Simulation summary

Compound; Case; Functional; Remark; Result
a-HfO2/a-InGa3Zn2O8 interface with a nearby oxygen vacancy; site in the amorphous HfO2 film, 2.0 Å off interface 1, bonds to 3 hafnium and 1 zinc; DFT-HSE06; "one site in one model; one charge is only metastable; a charge may be bound only by the small cell; this method missed its lab check"; "+1/0 CTL referenced to the VBM of amorphous InGa3Zn2O8 4.06 eV; EC − Et (+1/0, a-InGa3Zn2O8) -1.20 eV; +1/0 CTL referenced to the VBM of amorphous HfO2 3.51 eV; EC − Et (+1/0, a-HfO2) 2.04 eV"
Ga vacancy with added 2 H near the interface of amorphous Al2O3 on amorphous InGa3Zn2O8; 2.2 angstroms inside the InGa3Zn2O8 (amorphous) from interface 1; DFT-HSE06; "one site in one model; includes a wider rearrangement of the stack; this method missed its lab check"; "+2/+1 CTL referenced to the VBM of amorphous InGa3Zn2O8 1.36 eV; +1/-1 CTL referenced to the VBM of amorphous InGa3Zn2O8 1.39 eV"